r²SCAN predicts that vacancy-mediated Hf diffusion in cubic AlRu in Pm-3m (Al-site substitutional–vacancy pair, vacancy also on the Al site) (remark: not checked against measurements; a structure wasn't relaxed in its final electronic state; the vacancy wasn't relaxed in its final electronic state; in the lowest pair an atom of Ru has filled the Al vacancy and left its own site empty) has a solute–vacancy binding energy (positive = attractive) of 0.03 eV.
RPBE on r2SCAN geometries gives vacancy-mediated Si diffusion in tetragonal Al3Ru2 in I4/mmm (Al-site substitutional–vacancy pair, vacancy also on the Al site) (remark: not checked against measurements) a solute–vacancy binding energy (positive = attractive) of 0.14 eV.
optB86b-vdW on r2SCAN geometries gives vacancy-mediated Mg diffusion in hexagonal AlTi2N in P63/mmc (Al-site substitutional–vacancy pair, vacancy also on the Al site) (remark: not checked against measurements) a solute–vacancy binding energy (positive = attractive) of -0.04 eV.
optB86b-vdW on r2SCAN geometries predicts that vacancy-mediated Bi diffusion in hexagonal NbB2 in P6/mmm (Nb-site substitutional–vacancy pair, vacancy also on the Nb site) (remark: not checked against measurements) has a solute–vacancy binding energy (positive = attractive) of 0.36 eV.
RPBE on r2SCAN geometries predicts that vacancy-mediated Bi diffusion in cubic TiC in Fm-3m (C-site substitutional–vacancy pair, vacancy also on the C site) (remark: not checked against measurements) has a solute–vacancy binding energy (positive = attractive) of 0.16 eV.
r²SCAN predicts that vacancy-mediated Au diffusion in hexagonal TiB2 in P6/mmm (Ti-site substitutional–vacancy pair, vacancy also on the Ti site) (remark: not checked against measurements; may not be converged with the cell's size) has a solute–vacancy binding energy (positive = attractive) of 0.52 eV.
RPBE on r2SCAN geometries gives vacancy-mediated Cr diffusion in cubic Al2Au in Fm-3m (Al-site substitutional–vacancy pair, vacancy also on the Al site) (remark: not checked against measurements) a solute–vacancy binding energy (positive = attractive) of 0.10 eV.
RPBE on r2SCAN geometries predicts that vacancy-mediated Mg diffusion in cubic TiRu in Pm-3m (Ti-site substitutional–vacancy pair, vacancy also on the Ti site) (remark: not checked against measurements; may not be converged with the cell's size) has a solute–vacancy binding energy (positive = attractive) of -0.28 eV.
PBEsol on r2SCAN geometries predicts that vacancy-mediated In diffusion in orthorhombic TiSi in Pnma (Si-site substitution plus Si vacancy, b < c < a cell convention) (remark: not checked against measurements) has a solute–vacancy binding energy (positive = attractive) of 0.30 eV.
optB86b-vdW on r2SCAN geometries predicts that vacancy-mediated Ti diffusion in cubic Mo3Si in Pm-3n (Mo-site substitutional–vacancy pair, vacancy also on the Mo site) (remark: not checked against measurements) has a solute–vacancy binding energy (positive = attractive) of -0.04 eV.
RPBE on r2SCAN geometries predicts that vacancy-mediated Ca diffusion in hexagonal ZrB2 in P6/mmm (Zr-site substitutional–vacancy pair, vacancy also on the Zr site) (remark: not checked against measurements; may not be converged with the cell's size) has a solute–vacancy binding energy (positive = attractive) of -0.31 eV.
r²SCAN gives vacancy-mediated Fe diffusion in orthorhombic Ni2Si in Pnma (Ni-substitutional, in a pair with V_Ni, axes chosen so that c > a > b) (remark: not checked against measurements) a solute–vacancy binding energy (positive = attractive) of 0.05 eV.
RPBE on r2SCAN geometries gives Fe migration by the vacancy mechanism in TiTaN2 in I41/amd (an ordered alloy, on N's site, paired with a vacancy of N) (remark: not checked against measurements) a solute–vacancy binding energy (positive = attractive) of 0.27 eV.
r²SCAN gives vacancy-mediated Nb diffusion in hexagonal Ti3SiC2 in P63/mmc (Si-site substitutional–vacancy pair, vacancy also on the Si site) (remark: not checked against measurements) a solute–vacancy binding energy (positive = attractive) of -0.04 eV.
optB86b-vdW on r2SCAN geometries predicts that vacancy-mediated Pd diffusion in hexagonal MoP in P-6m2 (P-site substitutional–vacancy pair, vacancy also on the P site) (remark: not checked against measurements) has a solute–vacancy binding energy (positive = attractive) of 0.03 eV.
PBEsol on r2SCAN geometries predicts that vacancy-mediated Ti diffusion in cubic AlSc in Pm-3m (Sc-site substitutional–vacancy pair, vacancy also on the Sc site) (remark: not checked against measurements) has a solute–vacancy binding energy (positive = attractive) of 0.13 eV.
optB86b-vdW on r2SCAN geometries gives vacancy-mediated Ga diffusion in hexagonal MoC in P-6m2 (C-site substitutional–vacancy pair, vacancy also on the C site) (remark: not checked against measurements) a solute–vacancy binding energy (positive = attractive) of 0.32 eV.
r²SCAN predicts that vacancy-mediated Fe diffusion in cubic TaC in Fm-3m (Ta-site substitutional–vacancy pair, vacancy also on the Ta site) (remark: not checked against measurements) has a solute–vacancy binding energy (positive = attractive) of -0.11 eV.
optB86b-vdW on r2SCAN geometries predicts that vacancy-mediated Cd diffusion in hexagonal AlTa2C in P63/mmc (Al-site substitutional–vacancy pair, vacancy also on the Al site) (remark: not checked against measurements) has a solute–vacancy binding energy (positive = attractive) of -0.03 eV.
optB86b-vdW on r2SCAN geometries predicts that vacancy-mediated Cd diffusion in cubic NbC in Fm-3m (Nb-site substitutional–vacancy pair, vacancy also on the Nb site) (remark: not checked against measurements) has a solute–vacancy binding energy (positive = attractive) of -0.03 eV.
RPBE on r2SCAN geometries gives Ca migration by the vacancy mechanism in TaB2 in P6/mmm (on Ta's site, paired with a vacancy of Ta) (remark: not checked against measurements) a solute–vacancy binding energy (positive = attractive) of 0.00 eV.
r²SCAN gives vacancy-mediated Mg diffusion in cubic Al2Pt in Fm-3m (Al-site substitutional–vacancy pair, vacancy also on the Al site) (remark: not checked against measurements) a solute–vacancy binding energy (positive = attractive) of 0.07 eV.
PBEsol on r2SCAN geometries gives vacancy-mediated Os diffusion in cubic NiSi2 in Fm-3m (Ni-site substitutional–vacancy pair, vacancy also on the Ni site) (remark: not checked against measurements) a solute–vacancy binding energy (positive = attractive) of 0.02 eV.
RPBE on r2SCAN geometries predicts that vacancy-mediated Be diffusion in orthorhombic NiSi in Pnma (Si-substitutional, in a pair with V_Si, axes chosen so that c > a > b) (remark: not checked against measurements) has a solute–vacancy binding energy (positive = attractive) of -0.15 eV.